| Crystal | Space group | Case | Theory | Remark | Result | experiment |
|---|---|---|---|---|---|---|
| ordered Ga0.5Al0.5Bi | P-4m2, tetragonal | uniaxially strained by -2% along [001] | PET-OMat-S+D3(BJ) (machine-learned potential) | - | frequency of the lowest Γ-point optical mode (negative values denote imaginary frequencies) 31.80 cm^-1 | - |
| Cu2Zn3O5 | R3m, rhombohedral | - | LDA | doubtful | formation energy -1.27 eV atom⁻¹ | - |
| 2H-Ge | - | - | PET-OMat-S (machine-learned potential) | - | arithmetic mean of the Voigt and Reuss shear moduli 40.60 GPa; aggregate Young's modulus Y (VRH) 96.66 GPa; elastic stiffness constant C11 110.2 GPa; elastic stiffness constant C12 30.68 GPa; elastic stiffness constant C13 13.63 GPa; elastic stiffness constant C33 132.1 GPa | Ge (Fd-3m): shear modulus 54.5 GPa (isotropic aggregate from single-crystal elastic constants), Young's modulus 132 GPa |
| CaAl2HfO6 | P4/mmm, tetragonal | - | PBEsol | - | formation energy -3.05 eV atom⁻¹ | - |
| Ca2SbH | P-6m2, hexagonal | at 6 GPa | LAK | - | me* 1.12 m_e | - |
| ordered Ta0.4Nb0.6N | Immm, orthorhombic | - | PBEsol | doubtful | density of electronic states g(E) within roughly 0.2 eV on either side of the Fermi level 0.329 states/eV per atom | - |
| Pb4Sn3Se7 | R3m, rhombohedral | - | PBEsol | doubtful: it includes the strain energy of another functional's geometry | formation energy -0.50 eV atom⁻¹ | - |
| BiTaTe4 | P-6m2 | - | PBE | doubtful: it includes the strain energy of another functional's geometry | formation energy -0.03 eV atom⁻¹ | - |